## Ir7Ta (Fm-3m)
DFT-LDA results
density of states within about 0.2 eV of the Fermi level: 0.812 states/eV per atom